Relaxed structures from a DFT study of O2 adsorbed on diamond(111), with one H on each top C atom

They can include metastable forms and reference structures, such as a clean host or a free molecule. Learned potentials proposed many of the starting structures, and made any amorphous part.

A slab (C96H32O2, net moment 2 μB), relaxed in r2SCAN+rVV10 with the first 48 atoms held:
130
Lattice="10.0616 0 0 -5.0308 8.7136 0 0 0 24" pbc="T T F"
H 1.258 0.726 5
H 3.773 0.726 5
H 6.288 0.726 5
H 8.804 0.726 5
H 0 2.905 5
H 2.515 2.905 5
H 5.031 2.905 5
H 7.546 2.905 5
H -1.258 5.083 5
H 1.258 5.083 5
H 3.773 5.083 5
H 6.288 5.083 5
H -2.515 7.261 5
H 0 7.261 5
H 2.515 7.261 5
H 5.031 7.261 5
C 1.258 0.726 6.101
C 3.773 0.726 6.101
C 6.288 0.726 6.101
C 8.804 0.726 6.101
C 0 2.905 6.101
C 2.515 2.905 6.101
C 5.031 2.905 6.101
C 7.546 2.905 6.101
C -1.258 5.083 6.101
C 1.258 5.083 6.101
C 3.773 5.083 6.101
C 6.288 5.083 6.101
C -2.515 7.261 6.101
C 0 7.261 6.101
C 2.515 7.261 6.101
C 5.031 7.261 6.101
C 0 0 6.615
C 2.515 0 6.615
C 5.031 0 6.615
C 7.546 0 6.615
C -1.258 2.178 6.615
C 1.258 2.178 6.615
C 3.773 2.178 6.615
C 6.288 2.178 6.615
C -2.515 4.357 6.615
C 0 4.357 6.615
C 2.515 4.357 6.615
C 5.031 4.357 6.615
C -3.773 6.535 6.615
C -1.258 6.535 6.615
C 1.258 6.535 6.615
C 3.773 6.535 6.615
C 0 0 8.155
C 2.515 0 8.155
C 5.031 0 8.156
C 7.546 0 8.155
C -1.258 2.178 8.155
C 1.258 2.178 8.155
C 3.773 2.178 8.155
C 6.288 2.178 8.155
C -2.515 4.357 8.155
C 0 4.357 8.155
C 2.515 4.357 8.155
C 5.031 4.357 8.155
C -3.773 6.535 8.155
C -1.258 6.535 8.155
C 1.258 6.535 8.155
C 3.773 6.535 8.155
C 0 1.452 8.668
C 2.515 1.452 8.668
C 5.031 1.452 8.668
C 7.546 1.452 8.668
C -1.258 3.631 8.668
C 1.258 3.631 8.668
C 3.773 3.631 8.668
C 6.288 3.631 8.668
C -2.515 5.809 8.668
C 0 5.809 8.668
C 2.515 5.809 8.668
C 5.031 5.809 8.668
C -3.773 7.987 8.668
C -1.258 7.987 8.668
C 1.257 7.987 8.668
C 3.773 7.987 8.667
C 0 1.452 10.215
C 2.515 1.452 10.215
C 5.031 1.452 10.216
C 7.546 1.452 10.215
C -1.258 3.631 10.215
C 1.258 3.631 10.215
C 3.773 3.631 10.215
C 6.288 3.631 10.215
C -2.516 5.809 10.215
C 0 5.809 10.215
C 2.515 5.809 10.215
C 5.031 5.809 10.215
C -3.773 7.987 10.214
C -1.258 7.987 10.215
C 1.258 7.987 10.215
C 3.773 7.987 10.214
C 1.257 0.726 10.702
C 3.773 0.726 10.702
C 6.288 0.726 10.703
C 8.804 0.726 10.702
C 0 2.904 10.702
C 2.515 2.904 10.702
C 5.031 2.904 10.703
C 7.546 2.904 10.702
C -1.258 5.083 10.702
C 1.258 5.083 10.702
C 3.773 5.083 10.702
C 6.289 5.083 10.702
C -2.516 7.261 10.702
C 0 7.261 10.702
C 2.515 7.261 10.702
C 5.031 7.262 10.701
H 1.257 0.724 11.806
H 3.773 0.725 11.806
H 6.288 0.726 11.806
H 8.805 0.725 11.806
H 0 2.904 11.806
H 2.515 2.905 11.806
H 5.031 2.906 11.807
H 7.545 2.904 11.806
H -1.259 5.083 11.806
H 1.258 5.083 11.806
H 3.774 5.083 11.806
H 6.289 5.082 11.805
H -2.516 7.261 11.806
H 0 7.261 11.806
H 2.516 7.261 11.806
H 5.03 7.264 11.804
O 5.802 6.583 14.323
O 5.043 5.648 14.413

A slab (C96H32O2, net moment 2 μB), relaxed in r2SCAN+rVV10 with the first 48 atoms held:
130
Lattice="10.0616 0 0 -5.0308 8.7136 0 0 0 24" pbc="T T F"
H 1.258 0.726 5
H 3.773 0.726 5
H 6.288 0.726 5
H 8.804 0.726 5
H 0 2.905 5
H 2.515 2.905 5
H 5.031 2.905 5
H 7.546 2.905 5
H -1.258 5.083 5
H 1.258 5.083 5
H 3.773 5.083 5
H 6.288 5.083 5
H -2.515 7.261 5
H 0 7.261 5
H 2.515 7.261 5
H 5.031 7.261 5
C 1.258 0.726 6.101
C 3.773 0.726 6.101
C 6.288 0.726 6.101
C 8.804 0.726 6.101
C 0 2.905 6.101
C 2.515 2.905 6.101
C 5.031 2.905 6.101
C 7.546 2.905 6.101
C -1.258 5.083 6.101
C 1.258 5.083 6.101
C 3.773 5.083 6.101
C 6.288 5.083 6.101
C -2.515 7.261 6.101
C 0 7.261 6.101
C 2.515 7.261 6.101
C 5.031 7.261 6.101
C 0 0 6.615
C 2.515 0 6.615
C 5.031 0 6.615
C 7.546 0 6.615
C -1.258 2.178 6.615
C 1.258 2.178 6.615
C 3.773 2.178 6.615
C 6.288 2.178 6.615
C -2.515 4.357 6.615
C 0 4.357 6.615
C 2.515 4.357 6.615
C 5.031 4.357 6.615
C -3.773 6.535 6.615
C -1.258 6.535 6.615
C 1.258 6.535 6.615
C 3.773 6.535 6.615
C 0 0 8.155
C 2.515 0 8.155
C 5.031 0 8.155
C 7.546 0 8.155
C -1.258 2.178 8.155
C 1.258 2.178 8.155
C 3.773 2.178 8.155
C 6.288 2.178 8.155
C -2.515 4.357 8.155
C 0 4.357 8.155
C 2.515 4.357 8.155
C 5.031 4.357 8.155
C -3.773 6.535 8.155
C -1.258 6.535 8.155
C 1.258 6.535 8.155
C 3.773 6.535 8.155
C 0 1.452 8.668
C 2.515 1.452 8.668
C 5.031 1.452 8.668
C 7.546 1.452 8.668
C -1.258 3.631 8.668
C 1.258 3.631 8.668
C 3.773 3.631 8.668
C 6.288 3.631 8.668
C -2.515 5.809 8.668
C 0 5.809 8.668
C 2.515 5.809 8.668
C 5.031 5.809 8.668
C -3.773 7.987 8.668
C -1.258 7.987 8.668
C 1.257 7.987 8.668
C 3.773 7.987 8.668
C 0 1.452 10.215
C 2.515 1.452 10.215
C 5.031 1.452 10.215
C 7.546 1.452 10.215
C -1.258 3.631 10.215
C 1.258 3.631 10.215
C 3.773 3.631 10.215
C 6.288 3.631 10.214
C -2.516 5.809 10.215
C 0 5.809 10.215
C 2.515 5.809 10.215
C 5.031 5.809 10.215
C -3.773 7.987 10.215
C -1.258 7.987 10.215
C 1.258 7.987 10.215
C 3.773 7.987 10.214
C 1.258 0.726 10.702
C 3.773 0.726 10.703
C 6.288 0.726 10.703
C 8.804 0.726 10.702
C 0 2.905 10.702
C 2.515 2.905 10.703
C 5.031 2.905 10.702
C 7.546 2.905 10.702
C -1.258 5.083 10.702
C 1.258 5.083 10.703
C 3.773 5.083 10.703
C 6.289 5.083 10.702
C -2.516 7.261 10.702
C 0 7.261 10.703
C 2.515 7.261 10.702
C 5.03 7.262 10.702
H 1.257 0.725 11.807
H 3.773 0.726 11.807
H 6.288 0.726 11.807
H 8.804 0.725 11.806
H 0 2.905 11.807
H 2.515 2.905 11.807
H 5.031 2.906 11.807
H 7.545 2.905 11.806
H -1.259 5.083 11.807
H 1.258 5.083 11.807
H 3.773 5.083 11.806
H 6.29 5.081 11.805
H -2.517 7.261 11.806
H -0.001 7.261 11.807
H 2.516 7.261 11.807
H 5.029 7.264 11.805
O 5.136 5.807 14.304
O 6.13 6.494 14.318
